First-principles data

the gas-phase oxidative addition TaHCp2 + HCl → TaH2Cp2Cl | ωB97X-D3(BJ) (remark: the path may end in a higher isomer of the product) | 298 K reaction entropy at 1 bar: -162.4 J/(mol K) | ΔZPVE from reactants to products: 16.2 kJ/mol
the gas-phase abstraction Ir(Me-amd)(CO)2 + OH → Ir(CH3NC(CH3)NCH2)(CO)2 + H2O, Me-amd: N,N'-dimethylacetamidinate | ωB97X-D3(BJ) | 298 K reaction entropy at 1 bar: -9.1 J/(mol K) | ΔZPVE from reactants to products: 1.6 kJ/mol
oxidative addition reaction Rh(Me-amd)(CO)(g) + HBr(g) → RhH(Me-amd)Br(CO)(g), Me-amd: N,N'-dimethylacetamidinate | ωB97X-D3(BJ) | 298 K reaction entropy at 1 bar: -149.2 J/(mol K) | ΔZPVE from reactants to products: 9.1 kJ/mol
abstraction WO2Cl2(g) + GeH3(g) → WO2Cl(g) + GeH3Cl(g) | ωB97X-D3(BJ) | 298 K reaction entropy at 1 bar: 18.5 J/(mol K) | ΔZPVE from reactants to products: 6.0 kJ/mol
gas-phase ligand-exchange reaction TiH2I2 + BH3 → TiH3I + BH2I | ωB97X-D3(BJ) | 298 K reaction entropy at 1 bar: 11.7 J/(mol K) | ΔZPVE from reactants to products: -3.7 kJ/mol
the gas-phase protolysis SiHF3 + H2 → SiH2F2 + HF | ωB97X-D3(BJ) | 298 K reaction entropy at 1 bar: 27.5 J/(mol K) | ΔZPVE from reactants to products: 11.3 kJ/mol
the gas-phase silylation Co(Me-amd)2 + Si2H6 → Co(Me-amd)(SiH3) + SiH3N(C(CH3)(NCH3))(CH3), Me-amd: N,N'-dimethylacetamidinate | ωB97X-D3(BJ) | 298 K reaction entropy at 1 bar: 34.9 J/(mol K) | ΔZPVE from reactants to products: 4.8 kJ/mol
the gas-phase protolysis InFI2 + HI → InI3 + HF | ωB97X-D3(BJ) | 298 K reaction entropy at 1 bar: -19.3 J/(mol K) | ΔZPVE from reactants to products: 7.2 kJ/mol